Task: estimate the r2SCAN+rVV10 result for the band of the twist of SiH2 bonded to two Si (one mode per cell) at the reacting site before the step Cl* + H* → HCl(g) (with one atom from each of two neighbouring top atoms that aren't dimerised (SiH-Cl and SiH-H); each site atom also has an outer H) on Si(001)-(2×1) surface terminated with hydrogen except at the reaction site (A_cell = 2.4 nm²).
Answer: harmonic vibrational wavenumber ν̃ 601 cm-1 and harmonic freq. (deuterated, H → D) 426 cm-1

Task: estimate the rev-vdW-DF2 result for the band of the antisymmetric deformation of CH3 bonded to N (4 modes per cell) at the reacting site after the step O-H* + O-Hf(C5H5)(NMe2)2* → (O)2Hf(C5H5)(NMe2)* + HNMe2 (earlier: HfCp(NMe2)3 binds at O-H and loses NMe2 as HNMe2) on amorphous SiO₂ surface with 4.1 OH groups per nm² (A_cell = 1.5 nm²) (remark: such values missed their lab check in r2SCAN+rVV10; one small patch, and a learned potential made the glass; the product may have lower forms).
Answer: intensity-weighted centroid of the harmonic frequencies 1445 cm-1